Simulation summary

amorphous mixed oxide of indium, gallium and zinc in the atomic proportions 4:2:3, O atom (bonded to 2 In and 1 Zn; 3.08 Å from the defect) at an O vacancy (charge +2; the missing O was bonded to 1 In, 1 Ga and 1 Zn; nearest metals Zn at 2.1 Å, Ga at 2.4 Å, In at 2.5 Å, In at 3.0 Å and Zn at 3.0 Å) / LAK on r2SCAN geometries (remark: such values missed their lab check; a learned potential made the glass) / quadrupole coupling C_Q of ¹⁷O: 4.94 MHz
silicon (100) surface in the 2×1 reconstruction with one fluorine atom at each end of every dimer, etch step (*Ge)(*Si)(*SiF)SiF + F2(g) → (*Ge)(*SiF)SiF2 + *SiF (F2 breaking the Si-Si back bond; Ge in place of one of the site's Si neighbours), lateral cell size: 1.18 nm² / r2SCAN+rVV10 (remark: its k-points omit Γ, so the gap may be too wide) / highest occupied level of the slab (before the step, relative to vacuum): -6.74 eV / lowest unoccupied level of the slab (before the step, relative to vacuum): -5.31 eV / highest occupied level of the slab (after the step, with any gaseous product gone, relative to vacuum): -6.87 eV / lowest unoccupied level of the slab (after the step, with any gaseous product gone, relative to vacuum): -5.25 eV
zinc-blende Ge₀.₅Si₀.₅, iron-for-germanium substitution, ordered structure, charge state -1, 1 unpaired electron, free-carrier scattering neglected, defect concentration 1 × 10²⁰ cm⁻³ / r2SCAN + T-matrix and Boltzmann transport (remark: this method missed its lab check on dopants that give free carriers; leaves out scattering by the defect's spin or reorientation; rough, as its electronic state depends on the k-points; the real, disordered material conducts heat much less well) / mean phonon-defect scattering rate (0.5 THz): 1.1 ns⁻¹ / mean phonon-defect scattering rate (1 THz): 77 ns⁻¹ / mean phonon-defect scattering rate (1.5 THz): 290 ns⁻¹ / mean phonon-defect scattering rate (2 THz): 66 ns⁻¹ / mean phonon-defect scattering rate (3 THz): 56 ns⁻¹ / mean phonon-defect scattering rate (4 THz): 59 ns⁻¹
amorphous HfO₂ with 6.7 OH per nm², carrying the product of O-H* + MoO₂Cl₂ → O-MoO₂Cl* + HCl, reaction MoO2Cl* + H2 → MoHO2* + HCl, in-plane cell area 1.19 nm², pressure of the gas 10 Pa / transition-state theory on optB88-vdW//r2SCAN+rVV10 (remark: not checked against measurements; no saddle was found; one patch of a glass that a learned potential made) / log10 of the reaction probability per collision (250 °C): -14.7
the reaction Mo(CH3C(CH2)(CH3)N)((CH3)3CN)(N(CH3)2)2* → Mo((CH3)3CN)(N(CH3)2)2* + CH3C(CH2)(CH3)N* on Mo(321) / r2SCAN+rVV10//rev-vdW-DF2 (remark: the same calculation in rev-vdW-DF2 missed its lab check) / activation barrier from the adsorbed reactant: 0.96 eV
isolated Mn⁰–Os⁰ atom pair, lowest electronic state found, head-on collision, vs. center-of-mass energy / scalar-relativistic LDA (remark: not checked against measurements) / distance of closest approach (at 300 eV): 0.844 Å / distance of closest approach (at 1000 eV): 0.639 Å / distance of closest approach (at 3000 eV): 0.4623 Å
an isolated pair of neutral Rh and Bi atoms, lowest electronic state found, head-on collision, by centre-of-mass energy / scalar-relativistic MP2 (remark: not checked against measurements; lacks spin-orbit coupling, which matters here; far from CCSD(T), as second order isn't enough) / distance of closest approach (at 1 eV): 1.889 Å / distance of closest approach (at 3 eV): 1.834 Å / distance of closest approach (at 10 eV): 1.704 Å
gaseous WCp(CO)2(NO), name: dicarbonyl(cyclopentadienyl)(nitrosyl)tungsten / B2GP-PLYP-D3(BJ)//ωB97X-D3(BJ) (remark: not checked against measurements; spin-contaminated) / vertical ionization energy: 8.29 eV / adiabatic ionization energy: 8.18 eV / adiabatic electron affinity: 0.31 eV / anion vertical detachment energy: 0.97 eV
gas-phase reaction Hf(CH3)2Cp2 + SiF(OH)(OSiH3)2 → Hf(OSiF(OSiH3)2)(CH3)Cp2 + CH4, second reactant: a molecular model of a silanol beside a fluoride; surface modeled: silica / transition-state theory with Eckart tunneling on PBE0-D3(BJ)//ωB97X-D3(BJ) (remark: not checked against measurements; overstated, as the saddle lies below the reactants) / log10 of the rate constant in cm³ molecule⁻¹ s⁻¹ (100 °C, high-pressure limit): -18.8 / log10 of the rate constant in cm³ molecule⁻¹ s⁻¹ (200 °C, high-pressure limit): -18.7 / log10 of the rate constant in cm³ molecule⁻¹ s⁻¹ (300 °C, high-pressure limit): -18.7 / log10 of the rate constant in cm³ molecule⁻¹ s⁻¹ (400 °C, high-pressure limit): -18.6
gas-phase bond fission of ScCl₃(PH₃) yielding ScCl₂(PH₃) + Cl / r2SCAN-D4//ωB97X-D3(BJ) (remark: not checked against measurements) / bond dissociation energy at 0 K: 5.28 eV
H-covered Si(001)-2×1, with one As atom just under the site, reaction H* + H* → H2(g) (recombinative desorption) at the two atoms of one dimer (Si-H and Si-H), 2.36 nm² simulation cell / r2SCAN+rVV10 / zero-point correction to the activation barrier: -0.16 eV
isolated In⁰–Cs⁰ atom pair, most stable electronic state found, E = 0 for the dissociated atoms / scalar-relativistic r2SCAN (remark: not checked against measurements) / interaction energy (1.4 Å apart): 63.49 eV / interaction energy (1.5 Å apart): 44.74 eV / interaction energy (1.6 Å apart): 31.76 eV / interaction energy (1.8 Å apart): 16.13 eV / interaction energy (2 Å apart): 8.140 eV / interaction energy (2.2 Å apart): 3.954 eV
4H-SiC (P63mc), Y on Si's site, 4H polytype, charge 0, spin 1/2, on the quasi-cubic site of Si, about Cs symmetry, nucleus: Si with 4 C at 1.86 to 1.91 Å, 1.88 Å from the atom with the most spin, mean of 3 alike / PBEsol on HSE06 geometries / net spin on the atom (in its Voronoi cell): 0.006 electrons
gaseous Mo(NMe2)2⁻, anion of: bis(dimethylamido)molybdenum / ωB97M-V//ωB97X-D3(BJ) / ground-state spin multiplicity: 4
gas-phase protolysis Ir(MeCp)(chd) + HCOOH → Ir(HCOO)(chd) + MeCpH, MeCpH: 1-methylcyclopentadiene, chd: 1,3-cyclohexadiene / ωB97M-V//ωB97X-D3(BJ) / Eckart tunneling factor at the highest transition state (100 °C): 4.1 / Eckart tunneling factor at the highest transition state (200 °C): 2.4 / Eckart tunneling factor at the highest transition state (300 °C): 1.9 / Eckart tunneling factor at the highest transition state (400 °C): 1.6
(3 NH₂ + 1 NH₃) per 4 top Al atoms on AlN(0001), reaction Ru(tmm)(CO)3 → Ru(tmm)(CO)2* + CO (Ru(tmm)(CO)3 = tricarbonyl(trimethylenemethane)ruthenium), in-plane cell area 1.00 nm², pressure of the gas 10 Pa / transition-state theory on r2SCAN+rVV10 (remark: this method missed its lab check on sticking probabilities; the polar slab has an unscreened field; the saddle may be that of another motion) / Arrhenius activation energy of the reaction from the adsorbed state (250 °C): 1.77 eV / log10 of the prefactor of the reaction from the adsorbed state in s⁻¹ (250 °C): 13.2 / log10 of the rate constant of the reaction from the adsorbed state in s⁻¹ (250 °C): -3.8 / log10 of the reverse rate constant in s⁻¹ (250 °C): 5.1 / log10 of the reaction probability per collision (250 °C): -16.8
β-Si3N4(0001) with 6.0 OH and 6.0 NH per nm², carrying the product of O-H* + Ru(tmm)(CO)3 → O-Ru(CO)3(tmm·H)*, reaction Ru(CO)3(tmm·H)* + H2 → RuH(CO)3* + tmm·H2, in-plane cell area 1.50 nm², pressure of the gas 10 Pa / transition-state theory on optB88-vdW//r2SCAN+rVV10 (remark: not checked against measurements; the slab has a lower form; with estimated vibrations) / log10 of the rate constant of the reaction from the adsorbed state in s⁻¹ (250 °C): -1.2
TaN (Fm3̄m), tensile loading in the [100] direction, uniaxial stress state / DFT-r2SCAN (remark: in r2SCAN the structure is unstable, or nearly so, even before it's strained) / shortest Ta-N distance (among the unstrained crystal's neighbours, at the highest stress): 2.15 Å / longest Ta-N distance (among the unstrained crystal's neighbours, at the highest stress): 2.45 Å
SiO2 on Si(001), Si atom (bonded to 4 O at 1.61 to 1.63 Å; 3.0 Å from the defect's centre; 5.3 Å into the amorphous SiO2 from the interface) at a Si dangling bond (backed by three O) (charge 0; spin moment 1 μB; 3.1 Å into the amorphous SiO2 from the interface) in a stack / PBEsol ΔSCF on HSE06 geometries (remark: atoms' shifts narrowly missed their lab check; one small model of the interface; the mean of any spin-split line; the frozen core made Si's shifts 12% too large in test molecules) / core-level Si 2p binding-energy shift (relative to the same atom without the defect): -0.05 eV
H/Al(100) with 25.1 H atoms nm⁻² adsorbed on the originally clean surface, in-plane supercell area: 1.27 nm2 / r2SCAN+rVV10 (remark: a rebuilt layer, which a real surface needn't reach; from a provisional projection) / mean ICOHP of the intact back bonds to Al before the modification (lifted surface Al bonded to 5 H of the added atoms): -2.58 eV / mean ICOHP of the intact back bonds to Al after the modification (lifted surface Al bonded to 5 H of the added atoms): -0.55 eV
amorphous Al2O3 between TiN(001) electrodes with 5.2 more O per nm², O atom (bonded to 2 Al at 1.82 to 2.02 Å and 1 Ti at 1.86 Å; bonded to the added Al; 2.0 Å into the amorphous Al2O3 from the electrode's outer plane) at Al on Ti's site (2.0 Å into the amorphous Al2O3 from the electrode's outer plane) in a stack / PBEsol ΔSCF on r2SCAN geometries (remark: atoms' shifts narrowly missed their lab check; one small model of the interface; the stack has a lower, rebuilt form; includes a wider rearrangement of the stack; atoms move off their sites; the oxide's binding energies are probably too high) / core-level O 1s binding energy (from the Fermi level, calibrated to one measured line): 530.38 eV
reaction Ti(N(CH3)2)* → Ti(CH3NCH2)* + H* on Si/Ti-terminated Ti5Si3(0001) / harmonic transition-state theory on RPBE//rev-vdW-DF2 (remark: its magnetic state may differ from rev-vdW-DF2's; the program warned about an electronic state) / log10 of the backward rate constant in s⁻¹ (300 °C, per site at unit coverages): 0.0
elementary step AlCl₃* + ScCl₃* → AlCl₄* + ScCl₂* on Al/Sc-terminated Al₃Sc(111) / rev-vdW-DF2 (remark: this method puts whole depositions too far uphill) / reaction energy (each species adsorbed separately): 1.28 eV
glassy InGaZnO₄, O atom (bonded to 1 In, 1 Ga and 2 Zn; 3.92 Å from the defect) at an O vacancy holding one H (charge +1; as H on metal; the missing O was bonded to 1 In, 2 Ga and 1 Zn; nearest metals Zn at 2.0 Å, Ga at 2.2 Å, In at 2.3 Å, Zn at 3.3 Å and Ga at 3.4 Å) / DFT-r2SCAN (remark: such values missed their lab check; a learned potential made the glass; includes a lasting rearrangement of the glass) / quadrupole coupling C_Q of ¹⁷O: 2.02 MHz / field-gradient asymmetry η: 0.72